Simulation summary

Formula; Symmetry; Method; Remark; Result
AlCuNi; P6₃/mmc; r2SCAN; -; "average Bader charge of Ni -1.42 e; average Bader charge of Cu -0.34 e; average Bader charge of Al 1.77 e"
BaRh12P6; R-3m; r2SCAN; -; electronic DOS at the Fermi energy 0.54 per eV per atom
AgBaIn₄Pd₂; R3̄m; r2SCAN; -; "ε1 at 633 nm -5.2; imaginary relative permittivity (2nk) at 633 nm 12"
CsLiMgS₂; I4̄m2; r2SCAN+rVV10; -; "basal-plane hole effective mass 2.3 m_0; c-axis hole effective mass 1.8 m_0"
Pr2Te4O11; C2/c; HSE06; 4f levels left out; "computed Eg (direct) 4.84 eV; computed Eg^SOC 4.63 eV; computed direct gap Eg,dir with spin-orbit coupling included 4.81 eV"
La3MnSe6; Cmc21; r2SCAN+rVV10; -; V/N 29.1 Å3/atom
CNb₃Zn; Cmcm; r2SCAN; -; "C_abs/V of a small sphere in water (400–700 nm) 13 μm²/μm³; C_abs/V of a small sphere in water (700–1350 nm) 4.6 μm²/μm³"
wolframite-type GaNbO₄; -; r2SCAN shifted to the HSE06 gap; -; "threshold energy for direct absorption of 1 per micrometer 4.84 eV; computed absorption threshold measured from the band-gap energy 0.16 eV; threshold energy for direct absorption of 10 per micrometer 5.11 eV; absorption coefficient at 589 nm from direct transitions 0.00 per μm; maximum theoretical PV efficiency for a 0.5-micrometer-thick absorber (direct absorption only) 0.0 %"
Y3Mg3CuAg2; P-62m; r2SCAN; -; "shear modulus μ 22.2 GPa; Young's modulus (Y) 59.5 GPa; Poisson's coefficient ν 0.34; mass per unit volume 5.01 g/cm³; bulk modulus (K) 62.4 GPa; A^U 1.4"
AcAgMg₂; Cmcm; r2SCAN; -; "occupation n_6d per Ac atom 2.9; actinium 6d band centre (filled states only, Fermi level at zero) -1.72 eV; occupation n_5f per Ac atom 0.4; actinium 5f band centre (filled states only, Fermi level at zero) -1.71 eV; occupation n_4d per Ag atom 9.8; silver 4d band centre (filled states only, Fermi level at zero) -5.43 eV"
Au₃Ba₈Pd; R3̄m; r2SCAN+rVV10; -; "ρλ product along the least favorable axis 33.3 ×10⁻¹⁶ Ω m²; degree of transport spin polarisation -14 %"
AgBa₄Ga₃; Pmm2; r2SCAN; -; net magnetic moment μ 0.07 μB per atom